Task: estimate the RPBE//r²SCAN+rVV10 result for the reaction N(g) → N(surface) on initially bare Mo(110), after adsorbing 1.2 N per nm² (0.84 nm² cell) (remark: r2SCAN+rVV10 missed its lab check).
Answer: average reaction energy from zero to this coverage -6.36 eV